ErNi₂O₅Sc (space group #63) | r2SCAN+U (remark: 4f moments left out) | magnetic moment: 0.00 Bohr magnetons per atom